Calculated properties

Sc2TiN3 (Cmcm) by HSE12s => N(E) within ~0.4 eV of E_F 0.184 states/eV per atom
Sc2Al3P3S3 (No. 25) by r2SCAN meta-GGA (remark: doubtful) => harmonic average of the effective mass of holes over crystal directions 1.421 m₀
ordered Mg0.25Zn0.75Se (No. 215) by mBEEF => average volume per atom 24.4 Å3/atom
HfTa3Si2Ge2 (No. 6) by PET-MAD-S 1.6 (machine-learned potential) => G_VRH 77.77 GPa, Hill-averaged Young's modulus 203.1 GPa, ν (Hill average) 0.306, speed of sound (longitudinal, polycrystalline) 4.830 km/s, polycrystalline shear wave velocity 2.556 km/s, Debye temperature derived from elastic moduli 336.9 K
CrB-type NbB (No. 63), +1.5% biaxial strain in the (001) plane by DFT (PBEsol) => spectral reflectance at 589 nm 52.07 %, real part of the complex refractive index at 589 nm 3.224, extinction coefficient at 589 nm 3.011, real part of the complex refractive index at 193 nm 1.913, extinction coefficient at 193 nm 2.455
InNi4 (No. 71) by BEEF-vdW => N(E) within ~0.2 eV of E_F 1.056 states/eV per atom, spin polarization around the Fermi energy -50.80 %, maximum site-projected spin moment 0.525 Bohr magnetons
RbAg2TlSe2 (No. 164) by GAM => lowest q = 0 optical phonon frequency ν_opt (minus sign if imaginary) 22.56 cm^-1
Mg2Si (No. 62), at 8 GPa by r2SCAN meta-GGA => a 6.692 Å, cell parameter along the b axis 4.046 Å, cell length c 7.746 Å, density 2.429 g/cm^3, mean NN distance 2.602 Å, shortest Si–neighbor distance in the first coordination shell 2.544 Å; vs measured: Mg2Si (antifluorite, Fm-3m) at ambient pressure: density 1.99 g/cm³
In2Se (No. 12), +2.4% biaxial strain in the (100) plane by HSE06 hybrid DFT => N(E) within ~0.2 eV of E_F 0.102 states/eV per atom
AgCu3Al8 (No. 21) by MACE-MPA-0 (machine-learned potential) (remark: without LO-TO splitting) => highest phonon wavenumber at q = 0 (without LO–TO splitting) 310 cm^-1
C6N6Se3 (No. 11) by rVV10 => harmonic average of the effective mass of holes over crystal directions 0.683 m₀
MgZn4Se2Te3 (R3m) by PBEsol+D3 => harmonic average of the effective mass of holes over crystal directions 0.251 m₀
WV2O6 (No. 136), +0.75% uniaxial strain along [100] by DFT (PBEsol) => total magnetic moment per atom 0.39 Bohr magnetons per atom
ordered Ga0.5Al0.5Ni (No. 225) by rMS-RPBEl => formation enthalpy -0.56 eV/atom
B6As5Sb (No. 6), -2% biaxial strain in the (100) plane by DFT (PBEsol) => harmonic average of the effective mass of holes over crystal directions 0.237 m₀, E_strained − E_unstrained 12.43 meV atom⁻¹, mean in-plane stress (negative in compression) -7.125 GPa
HfSiO4 (No. 141) by r2SCAN meta-GGA => harmonic average of the effective mass of holes over crystal directions 2.287 m₀